First-principles data

| crystal | system | method | remark | result |
|---|---|---|---|---|
| P6_3mc InN with a substitutional Ge_In concentration of 8.9×10²⁰ cm⁻³ (2.78% of In sites) | neutral dopants in a periodic supercell, undoped r2SCAN lattice parameters, without SOC | HSE06 on r2SCAN geometries | not checked against measurements | zone-folding-corrected Fermi velocity ratio vF(doped)/vF(undoped band) 1.01; spectral weight of the unfolded band at the Fermi surface 97 %; Ge character of the band at the Fermi surface 1.1 %; site-projected band weight at the Fermi surface (replaced atom, before doping) 1.1 % |
| bulk CdTe (F-43m) in which 6.25% of the cadmium sites are occupied by copper (impurity density 9.0×10²⁰ cm⁻³) | periodic doping, neutral charge state, lattice vectors held at pristine r2SCAN+rVV10 values, SOC off | r2SCAN | not checked against measurements; the mass is rough, as the band is strongly mixed | zone-folding-corrected Fermi velocity ratio vF(doped)/vF(undoped band) 0.94 |
| InGaZnO4 (space group R3m) doped with 1.4×10²¹ cm⁻³ Lu on 11.1% of the Zn sites | layered Ga/Zn ordering, periodically repeated neutral impurities, r2SCAN lattice of the pure host crystal, spin-orbit coupling not included | HSE06 on r2SCAN geometries | not checked against measurements | zone-folding-corrected Fermi velocity ratio vF(doped)/vF(undoped band) 1.02; spectral weight of the unfolded band at the Fermi surface 99 %; Lu character of the band at the Fermi surface 1.0 %; site-projected band weight at the Fermi surface (replaced atom, before doping) 0.9 % |
| crystalline InAlP2 (P-4m2) with 6.8×10²⁰ cm⁻³ of Be impurities at 6.25% In-site occupancy | atomically ordered alloy, neutral dopants on a regular lattice, r2SCAN cell of the dopant-free crystal, SOC off | r2SCAN | not checked against measurements | zone-folding-corrected Fermi velocity ratio vF(doped)/vF(undoped band) 0.99; spectral weight of the unfolded band at the Fermi surface 97 %; Be character of the band at the Fermi surface 0.7 %; site-projected band weight at the Fermi surface (replaced atom, before doping) 1.1 % |
| AlSb (F-43m) with Ge on 3.12% of the Sb sites (5.4×10²⁰ cm⁻³) | periodic array of neutral dopants, at the undoped r2SCAN+rVV10 lattice, no spin-orbit coupling | HSE06 on r2SCAN geometries | not checked against measurements | zone-folding-corrected Fermi velocity ratio vF(doped)/vF(undoped band) 1; spectral weight of the unfolded band at the Fermi surface 97 %; Ge character of the band at the Fermi surface 3.7 %; site-projected band weight at the Fermi surface (replaced atom, before doping) 2.7 % |
| InGaZnO4 (space group R3m) with 1.56% Br substitution on the O sublattice (7.7×10²⁰ cm⁻³) | Ga and Zn in separate layers, periodic neutral dopants, site beside 1 Ga and 3 Zn, undoped r2SCAN lattice, no SOC | r2SCAN | not checked against measurements | zone-folding-corrected Fermi velocity ratio vF(doped)/vF(undoped band) 1.02; spectral weight of the unfolded band at the Fermi surface 97 %; Br character of the band at the Fermi surface 0.9 %; site-projected band weight at the Fermi surface (replaced atom, before doping) 0.7 % |
| Zn-doped Ge (Fd-3m, 6.8×10²⁰ cm⁻³, 1.56 at.% substitutional Zn) | periodic charge-neutral doping, pristine r2SCAN lattice constants, SOC not included, using the L-valley conduction band edge | TASK on r2SCAN geometries | not checked against measurements | zone-folding-corrected Fermi velocity ratio vF(doped)/vF(undoped band) 0.98; spectral weight of the unfolded band at the Fermi surface 74 %; Zn character of the band at the Fermi surface 6.1 %; site-projected band weight at the Fermi surface (replaced atom, before doping) 1.6 % |
| bulk InSb (F-43m) in which 3.12% of the antimony sites are occupied by silicon (impurity density 4.5×10²⁰ cm⁻³) | periodic doping, neutral charge state, lattice vectors held at pristine r2SCAN+rVV10 values, SOC off | HSE06 on r2SCAN geometries | not checked against measurements | zone-folding-corrected Fermi velocity ratio vF(doped)/vF(undoped band) 1; spectral weight of the unfolded band at the Fermi surface 99 %; Si character of the band at the Fermi surface 1.6 %; site-projected band weight at the Fermi surface (replaced atom, before doping) 2.5 % |
| β-Ga2O3:Ti (C2/m, [Ti] = 6.3×10²⁰ cm⁻³, on 1.67% of Ga sites) | dopants: neutral and periodic, site neighbors: 6 O, lattice: undoped r2SCAN, SOC: off | LAK on r2SCAN geometries | not checked against measurements; dopant states pin the Fermi level, so the carrier count is an estimate | zone-folding-corrected conduction-band group velocity relative to the undoped band's, at the Fermi level that one electron per dopant would give 0.98; unfolded CB spectral weight at EF assuming 1 e⁻ per dopant 98 %; proportion of conduction-band wavefunction weight on Ti sites at EF assuming one electron per dopant 0.6 %; projected weight of the undoped conduction band on the atom to be replaced, at the level one electron per dopant would reach 0.9 % |
| InAs (F-43m) with Sn on 3.12% of the As sites (5.6×10²⁰ cm⁻³) | periodic array of neutral dopants, at the undoped r2SCAN+rVV10 lattice, no spin-orbit coupling | HSE06 on r2SCAN geometries | not checked against measurements; the mass is rough, as the band is strongly mixed | zone-folding-corrected Fermi velocity ratio vF(doped)/vF(undoped band) 1.01 |
| bulk AlP (F-43m) in which 1.56% of the phosphorus sites are occupied by tellurium (impurity density 3.8×10²⁰ cm⁻³) | neutral dopants in a periodic supercell, undoped r2SCAN lattice parameters, without SOC | LAK on r2SCAN geometries | not checked against measurements | zone-folding-corrected Fermi velocity ratio vF(doped)/vF(undoped band) 1.01; spectral weight of the unfolded band at the Fermi surface 93 %; Te character of the band at the Fermi surface 1.9 %; site-projected band weight at the Fermi surface (replaced atom, before doping) 0.7 % |
| wurtzite CdS, space group P6₃mc (No. 186), doped with I at 2.78% of the S sites (5.5×10^20 cm^-3) | periodic doping, neutral charge state, lattice vectors held at pristine r2SCAN+rVV10 values, SOC off | TASK on r2SCAN geometries | not checked against measurements | zone-folding-corrected Fermi velocity ratio vF(doped)/vF(undoped band) 1; spectral weight of the unfolded band at the Fermi surface 98 %; I character of the band at the Fermi surface 0.9 %; site-projected band weight at the Fermi surface (replaced atom, before doping) 1.3 % |
| bulk InSb (F-43m) in which 1.56% of the indium sites are occupied by zinc (impurity density 2.3×10²⁰ cm⁻³) | periodic doping, neutral charge state, lattice vectors held at pristine r2SCAN+rVV10 values, SOC off | r2SCAN | not checked against measurements | zone-folding-corrected Fermi velocity ratio vF(doped)/vF(undoped band) 0.99; spectral weight of the unfolded band at the Fermi surface 99 %; Zn character of the band at the Fermi surface 0.5 %; site-projected band weight at the Fermi surface (replaced atom, before doping) 0.3 % |
| cubic SrTiO3 (Pm-3m) doped with Cl on 4.17% of the O sites (2.1×10²¹ cm⁻³) | neutral dopants in a periodic supercell, undoped r2SCAN lattice parameters, without SOC | r2SCAN | not checked against measurements; forms that distort the whole host were lower | zone-folding-corrected Fermi velocity ratio vF(doped)/vF(undoped band) 1.01; spectral weight of the unfolded band at the Fermi surface 91 %; Cl character of the band at the Fermi surface 0.9 %; site-projected band weight at the Fermi surface (replaced atom, before doping) 0.1 % |
| As-doped ZnTe (F-43m, 6.25% of Te sites substituted, 1.1×10²¹ cm⁻³) | periodic doping, neutral charge state, lattice vectors held at pristine r2SCAN+rVV10 values, SOC off | HSE06 on r2SCAN geometries | not checked against measurements | zone-folding-corrected Fermi velocity ratio vF(doped)/vF(undoped band) 1.01; spectral weight of the unfolded band at the Fermi surface 88 %; As character of the band at the Fermi surface 8.6 %; site-projected band weight at the Fermi surface (replaced atom, before doping) 5.3 % |
| anatase TiO2 (I41/amd) with Sb on 3.12% of the Ti sites (9.1×10²⁰ cm⁻³) | periodic array of neutral dopants, at the undoped r2SCAN lattice, no spin-orbit coupling | TASK on r2SCAN geometries | not checked against measurements | zone-folding-corrected Fermi velocity ratio vF(doped)/vF(undoped band) 0.96; spectral weight of the unfolded band at the Fermi surface 94 %; Sb character of the band at the Fermi surface 0.1 %; site-projected band weight at the Fermi surface (replaced atom, before doping) 3.0 % |